When rhombohedral CrAl₃O₆ (R3) is calculated with r2SCAN+U, the largest atomic moment is 2.42 μB, the magnetisation is 0.00 T and the lead of parallel spins over the best other order is -2 meV per magnetic atom. We ran r2SCAN meta-GGA on tetragonal Mn₅B₃(0 0 1) surface (I4/mcm) and found that its surface energy is 2.4 J/m². When tetragonal magnesium antimonate (MgSb₂O₆) (P4₂/mnm) is calculated with a fit to the RPA's screening (on r2SCAN's bands), the inverse range of the screening is 1.43 Å⁻¹. When tetragonal Ba₄SbAsO (I4mm) is calculated with diffusion Monte Carlo on cohesion (with LDA's fixed nodes, against r2SCAN), the correction by diffusion Monte Carlo to the cohesive energy is -0.16 eV per atom. We ran r2SCAN meta-GGA on monoclinic Sn₂Zn₂SbP₃(3 1 -1) surface (C2) (remark: may be polar) and found that its surface energy is 0.7 J/m². We ran r2SCAN meta-GGA on tetragonal triiron boride (I-4) and found that its shear modulus is 95 GPa and its Young's modulus is 245 GPa. In the lab, Fe3B (amorphous) shows a Young's modulus of 185 GPa (at magnetic saturation). When cubic SnZnMg (F-43m) is calculated with the relaxation of a second structure type (r2SCAN), the theoretical change of the functional's gap to the ZrBeSi-type form is 0.00 eV and the change of volume to the ZrBeSi-type form is -5.5 %. When orthorhombic Rb₂P₂S₆ (Immm) is calculated with r2SCAN+rVV10, the shear modulus is 8 GPa and the Young's modulus is 21 GPa. We ran r2SCAN+U on murdochite-type MnMg₆O₈(3 1 1) surface (remark: may be polar) and found that its surface energy is 2.2 J/m². We ran r2SCAN+rVV10 on TaRuSb (F-43m) and found that its formation energy is -0.5 eV per atom. We ran r2SCAN meta-GGA on tetragonal Ga₄ZnMn₅ (P4/mmm) and found that its density is 7.30 g/cm³, its energy above competing phases is 11 meV/atom, its cohesive energy is 3.10 eV/atom and its states at Fermi level is 0.47 per eV per atom. We ran r2SCAN+U on quadruple perovskite Cr₄Mn₃LaO₁₂ and found that its largest atomic moment is 3.39 μB, its magnetisation is 0.00 T and its lead of parallel spins over the best other order is -2 meV per magnetic atom.